DFT results

| crystal | space group | system | method | result |
|---|---|---|---|---|
| cubic Ni2AgSn | Fm-3m, no. 225 | - | DFT (PBEsol) | cell parameter a 6.088 Å; volumetric mass density 10.13 g/cm3; average nearest-neighbor distance ⟨dNN⟩ 2.636 Å; shortest Sn–X distance (X in the first shell) 2.636 Å; longest Sn–neighbour distance in the first coordination sphere 2.636 Å |
| hexagonal Cr4GaAlC2 | P-6m2, no. 187 | - | DFT (PBEsol) | cell parameter a 2.821 Å; c lattice constant 12.50 Å; volumetric mass density 6.339 g/cm3; average nearest-neighbor distance ⟨dNN⟩ 2.114 Å |
| monoclinic Pt3PdGeSi3 | Pm, no. 6 | +1.5% biaxial strain parallel to (100) | DFT (PBEsol) | cell parameter a 5.521 Å; lattice constant b 3.663 Å; c lattice constant 6.077 Å; volumetric mass density 11.47 g/cm3; average nearest-neighbor distance ⟨dNN⟩ 2.436 Å; shortest Pd–X distance (X in the first shell) 2.426 Å |
| orthorhombic PtPdGeSi | Pmc2_1, no. 26 | - | r2SCAN meta-GGA | cell parameter a 3.592 Å; lattice constant b 6.137 Å; c lattice constant 5.668 Å; volumetric mass density 10.69 g/cm3; average nearest-neighbor distance ⟨dNN⟩ 2.460 Å; shortest Pt–X distance (X in the first shell) 2.483 Å |